DFT (r2SCAN) run on W₂ReC₃ (space group R32, rhombohedral), (101̄0) facet finished: work function φ = 4.9 eV
DFT (r2SCAN) run on Tm5Pb2Ge2 (space group Cmce), (100) surface finished: work function φ = 4.8 eV